Simulation summary

HSE06 predicts that Pr(La) in bixbyite La2O3 (24d: 0.28, 0, 0.25) (remark: 4f levels left out) has a (0/−1) acceptor level above the valence band of 4.77 eV and a (0/−1) acceptor level below the conduction band of 0.17 eV.
r²SCAN gives BaPd2S4(010) surface (P21/m, No. 11) (top layer a half-occupied layer of PdS2, then BaPdS2) a workfunction of 5.12 eV.
r2SCAN+rVV10 with HSE06 band edges predicts that V(Cu) in La3CuSnSe7 (P63, No. 173) (defect formation energy minimized over growth conditions) (remark: further charges may be stable) has a formation energy with the Fermi level at midgap of 0.30 eV.
r²SCAN predicts that Sr3Mg2In(0001) surface (P-3m1, No. 164) (top layer a half-occupied layer of Mg, then Sr and Mg) has an isotropic part of the surface stress tensor (positive for tension) of 0.7 N/m.
HSE06 gives Sc2TeSe2(010) surface (Immm, No. 71) (top layer Sc2TeSe2, then Sc2TeSe2, from the bulk band edges) an E_vac − E_CBM of 4.21 eV.
r2SCAN with HSE06 band edges predicts that N(i) in Ti3O3N2 (Cm, No. 8) has a no. of unpaired electrons for defect charge +5 of 0.00, a no. of unpaired electrons for defect charge +1 of 0.00, a no. of unpaired electrons for defect charge 0 of 1 and a no. of unpaired electrons for defect charge -1 of 0.00.
r²SCAN predicts that the (001) surface of AgCuHgGeS4 (I-4) (ending in half a plane of AgCu over 2 S) has an average surface formation energy of 0.45 J m-2 and a tensile surface stress averaged over both faces and all in-plane directions of 0.0 N/m.
r²SCAN predicts that AgHg2GaS4 (I-42m, No. 121) has a distance between the nearest gallium and sulfur atoms of 2.29 Å, a distance between the nearest silver and sulfur atoms of 2.56 Å and a distance between the nearest mercury and sulfur atoms of 2.56 Å.
HSE06 gives the C(O)–F(O) complex in bixbyite In2O3 (remark: C_O–F_O(+7) may not be converged; the host may rearrange around C_O–F_O(+5); C_O–F_O(+5) may not be converged) a (+7/+5) transition level above the valence band of 1.00 eV and a (+7/+5) transition level below the conduction band of 1.60 eV.
r²SCAN gives CaPdSn(101) surface (Pnma, No. 62) (top layer Ca, then Pd, Ca and Sn) an outward relaxation of surface Ca atoms relative to the slab center of -0.09 Å.
HSE06 gives beta-KBiSe2(10-11) surface (top layer a half-occupied layer of Bi, then Se, from the bulk band edges) an E_vac − E_VBM of 4.91 eV.
r²SCAN gives V(O)^{×} in rankinite (Ca3Si2O7) (Wyckoff 4e, x = 0.21, y = 0.65, z = 0.2, oxygen-rich growth conditions) an unrelaxed formation energy E_f of 6.68 eV and a total moment difference (final − initial) of 0.0 μ_B.